Simulation summary

When SrCaBi4O8 (Cm) is calculated with rev-vdW-DF2, the heat of formation is -1.88 eV atom⁻¹. We ran LDA on Mn2Al3Ga3 (P2/m) (remark: doubtful: it includes the strain energy of another functional's geometry) and found that its heat of formation is -0.09 eV atom⁻¹. When La₂Pd₄Pt₂Al (C2/m, No. 12) is calculated with r2SCAN, the heat of formation is -0.98 eV atom⁻¹. When RuRhCo (Pmm2, No. 25) is calculated with PET-OMat-S (machine-learned potential), the heat of formation is 0.11 eV atom⁻¹.